Calculated properties

product complex of the gas-phase reaction HfCp2Cl2 + SiF(OH)(OSiH3)2 → Hf(OSiF(OSiH3)2)CpCl2 + CpH, singlet; second reactant: a molecular model of a silanol beside a fluoride; surface modeled: silica by ωB97X-D3(BJ) => entropy at 298 K and 1 bar relative to the separated reactants -181.8 J/(mol K), total Hirshfeld charge on the first reactant's atoms 0.24 e
amorphous In-Ga-Zn oxide (In:Ga:Zn = 4:2:3), Ga atom (neighbours O at 1.86, 1.87 and 1.88 Å; H at 1.56 Å; nearest metal In at 3.07 Å; 1.56 Å from the defect) at an O vacancy holding two H (charge 0; as two H on metals; the missing O was bonded to 2 In and 2 Ga; nearest metals Ga at 1.7 Å, Ga at 2.2 Å, In at 2.4 Å, In at 2.4 Å and Zn at 3.6 Å) by DFT-r2SCAN (remark: not checked against measurements; a learned potential made the glass; with the core hole its sign may differ) => initial-state Ga 1s binding-energy shift (relative to its element's mean in the defect-free film) 0.30 eV, initial-state Ga 1s binding-energy shift (relative to the same atom without the defect) 0.03 eV
Li2MgPb intermetallic [Fm-3m, #225], relaxed using the r2SCAN functional by DFT-HSE06 => ballistic conductance per area (across the (001) plane) 0.368 ×10¹⁵ S/m², ballistic conductance per area (across the (110) plane) 0.390 ×10¹⁵ S/m², ballistic conductance per area (across the (111) plane) 0.397 ×10¹⁵ S/m²
thermal ALD of Ir on Ir(211) using sequential pulses of CpIr(CO)2, O3 and H2, doses: 10 Pa for 2 s then 100 Pa for 10 s then 100 Pa for 10 s, with 5 s purges by a mean-field microkinetic model on r2SCAN+rVV10//rev-vdW-DF2 (worse than guessing on published processes) (remark: this model missed its lab check; every site acts as a step edge in the model; the precursor already loosens a ligand as it lands; the model has no sink for the precursor's carbon, so any that stays limits growth; no sign that the precursor is stable; the window has gaps) => highest temperature of the ALD window (scanned from 50 to 400 °C) 400 °C
polar Pca2_1 Hf0.5Zr0.5O2(001) slab between the (110) faces of two molybdenum electrodes shorted together, 8 cation planes thick, ordered alloy, bcc Mo strained to fit the film, abrupt single-domain model, polarization counted from cubic fluorite, with 1/2 O added and 1/2 H added for each outermost cation at its top interface, polarized away from the top interface by PBEsol with a finer k-mesh on r2SCAN+rVV10 geometries (remark: not checked against measurements; includes any change in the interface's reconstruction) => energy change from the stoichiometric interface (relative to O2 and H2 at 0 K, uncorrected) -4.43 eV per OH added
gallium(III) nitride, arsenic–vacancy complex (AsN–VGa), charge -2, spin 1/2, about Cs symmetry, nucleus: N with 3 Ga at 1.87 to 1.88 Å, 2.77 Å from the atom with the most spin, mean of 3 alike by r2SCAN on HSE06 geometries (remark: in a test radical the isotropic part was over 25% off the all-electron value) => isotropic ¹⁴N hyperfine coupling a 24.3 MHz, axial ¹⁴N hyperfine coupling b (A∥ = a + 2b) 6.22 MHz
an isolated pair of neutral Mo and Ru atoms, lowest electronic state found, relative to the separate atoms by scalar-relativistic MP2 (remark: not checked against measurements; less sure, as one determinant describes the pair poorly) => interaction energy (1.1 Å apart) 104.7 eV, interaction energy (2 Å apart) -1.730 eV
gas-phase reaction Ga(SiH3)Cl2 → Ga(SiH3)Cl + Cl by ωB97M(2)//PBE0-D3(BJ) (remark: not checked against measurements) => bond dissociation enthalpy at 298 K 419.9 kJ/mol